Task: estimate the r2SCAN+U result for Na2CaFeO4 (space group No. 82).
Answer: conduction-band effective mass 4.90 m_e

Q: What does r2SCAN give for B1 LaN?
A: The conduction-band effective mass is 0.26 m_e.

Task: estimate the r2SCAN result for Ca3TeO6 (space group No. 148).
Answer: conduction-band effective mass 0.62 m_e

Q: What does r2SCAN+rVV10 give for (H3O)C2O2Cl2F·5H2O (space group No. 2)?
A: The conduction-band effective mass is 7.50 m_e.

Q: What does r2SCAN+U give for CdMn2(P2O7)2 (space group No. 2)?
A: The conduction-band effective mass is 2.60 m_e.

Q: What does r2SCAN+rVV10 give for AlNSBr3 (space group No. 14)?
A: The conduction-band effective mass is 13.00 m_e.

Task: estimate the r2SCAN result for RbNdO2 (space group No. 166).
Answer: conduction-band effective mass 0.62 m_e

Task: estimate the r2SCAN+rVV10 result for K2P2S6 (space group Immm).
Answer: conduction-band effective mass 0.76 m_e

Task: estimate the r2SCAN result for Ra2MgMoO6 (space group Fm-3m).
Answer: conduction-band effective mass 1.20 m_e

Task: estimate the r2SCAN result for Na2CoSe2 (space group No. 72).
Answer: conduction-band effective mass 5.80 m_e

Q: What does r2SCAN give for BaPdHfSe3 (space group No. 63)?
A: The conduction-band effective mass is 0.57 m_e.

Task: estimate the r2SCAN+U+rVV10 result for Na2TlVBr6 (space group No. 1).
Answer: conduction-band effective mass 5.10 m_e